Computed values

RPBE gives tetragonal ordered Zr0.5Ti0.5S(110) (P4mm) (7.4 Å thick film) a density of states within about 0.2 eV of the Fermi energy of 0.743 states/eV per atom.